DFT results

| Compound | Symmetry | Functional | Remark | Total magnetic moment per atom [μB/atom] |
|---|---|---|---|---|
| TmAl3S6 | I422, no. 97 | r²SCAN | 4f moments left out | 0.00 |